La3AuCu2 [P4/mmm] was studied in r2SCAN, where its Drude plasma energy (mean over directions) equals 5.134 eV, its Drude plasma energy (in the basal plane) equals 5.338 eV, its Drude plasma energy (along c) equals 4.699 eV, its resistivity times mean free path, ρλ (mean over directions) equals 11.28 10⁻¹⁶ Ω m², its resistivity times mean free path, ρλ (in the basal plane) equals 10.49 10⁻¹⁶ Ω m² and its resistivity times mean free path, ρλ (along c) equals 13.29 10⁻¹⁶ Ω m². CaAgGe [P6_3/mmc] was studied in r2SCAN, where its Drude plasma energy (mean over directions) equals 4.963 eV, its Drude plasma energy (in the basal plane) equals 4.063 eV, its Drude plasma energy (along c) equals 6.394 eV, its resistivity times mean free path, ρλ (mean over directions) equals 13.34 10⁻¹⁶ Ω m², its resistivity times mean free path, ρλ (in the basal plane) equals 19.89 10⁻¹⁶ Ω m² and its resistivity times mean free path, ρλ (along c) equals 8.039 10⁻¹⁶ Ω m². Within r2SCAN, BaSrPt [I4mm] (on the lattice of BaSrCu) (remark: doubtful: two programs disagree under PBEsol) is found to have a Drude plasma energy (mean over directions) of 2.180 eV, a Drude plasma energy (in the basal plane) of 2.039 eV, a resistivity times mean free path, ρλ (mean over directions) of 41.54 10⁻¹⁶ Ω m², a resistivity times mean free path, ρλ (in the basal plane) of 41.65 10⁻¹⁶ Ω m² and a resistivity times mean free path, ρλ (along c) of 41.32 10⁻¹⁶ Ω m². Within PBEsol, ZrMoZn4 [F-43m] is found to have a Drude plasma energy (mean over directions) of 2.285 eV, a resistivity times mean free path, ρλ (mean over directions) of 28.94 10⁻¹⁶ Ω m², a Poisson's ratio (Hill average) of 0.256, a longitudinal speed of sound in a polycrystal of 5.634 km/s, a transverse speed of sound in a polycrystal of 3.228 km/s and an elastic Debye temperature of 436.4 K.